| Formula | System | Method | Orientation-averaged phonon thermal conductivity at 300 K from the Boltzmann transport equation using r²SCAN and a modified mass for one element [W/(m·K)] | Lattice thermal conductivity along the most conductive direction at 300 K (BTE, r2SCAN, atomic mass of one element changed) [W/(m·K)] | Minimum over directions of the lattice thermal conductivity κ_l at 300 K from r2SCAN Boltzmann transport with mass substitution on one element [W/(m·K)] | Ratio of maximum to minimum directional lattice thermal conductivity at 300 K from the Boltzmann transport equation with r2SCAN and an altered atomic mass for one element | κ_lat (avg., isotopically pure, 300 K, r2SCAN-BTE, mass of one element modified) [W/(m·K)] | r²SCAN BTE mode-averaged phonon linewidth normalized by frequency at 300 K with mass substitution on one element [%] |
|---|---|---|---|---|---|---|---|---|
| delafossite ScAgO2 | temperature: 300, grain: 20, mass of: Ag, mass: 197.0 | Boltzmann equation in r2SCAN, with Ag's mass set to 197 | 23.14 | 25.69 | 21.86 | 1.18 | 23.33 | 3.6 |
| beta-osmium tetraphosphide | temperature: 300, mass of: P, mass: 4.0 | Boltzmann equation in r2SCAN, with P's mass set to 4 | 89.50 | 94.04 | 86.19 | 1.09 | 97.47 | 0.3 |